amorphous oxide of In and Ga in the atomic ratio 2:1, O atom (bonded to 3 In and 1 Ga; 3.89 Å from the defect) at an O vacancy holding one H (charge +1; as H on metal; the missing O was bonded to 2 In and 1 Ga; nearest metals In at 1.9 Å, Ga at 2.0 Å, In at 2.5 Å, In at 3.4 Å and In at 3.4 Å) by r2SCAN meta-GGA (remark: such values missed their lab check; a learned potential made the glass) => quadrupole coupling C_Q of ¹⁷O -3.26 MHz, field-gradient asymmetry η 0.78
Si(001) 2×1 surface without co-adsorbates, reaction CH3* + H* → CH4(g) (recombinative desorption) at facing atoms of two dimer rows (Ge-CH3 and Ge-H), in-plane supercell area 2.36 nm² by rev-vdW-DF2//r2SCAN+rVV10 (remark: not checked against measurements; a bare dimer is flat rather than buckled in some state; a state with two lone dangling bonds may have a lower, spin-polarized form) => reaction energy (to the separated products) 0.30 eV
initially clean MgO(100) after S-for-O substitution at 8.5 nm⁻², 1.41 nm² slab cell by r2SCAN+rVV10 (remark: a rebuilt layer, which a real surface needn't reach; from a provisional projection) => mean S-Mg ICOHP (added S bonded to 5 Mg, with at least one of those over 0.6 Å above it) -1.33 eV, mean S-Mg bond order ICOBI (added S bonded to 5 Mg, with at least one of those over 0.6 Å above it) 0.18
reaction Al(C2H5)(dmap)* → Al(dmap)* + C2H5* on Al-terminated NiAl(100), dmap: 1-dimethylamino-2-propoxide by optB88-vdW//rev-vdW-DF2 (remark: the same calculation in rev-vdW-DF2 missed its lab check; the barrier may be far too high, as the path may not begin at the reactant's lowest pose; no saddle, as the path falls straight to the products) => energy of the proposed path's top above the adsorbed reactant 0.29 eV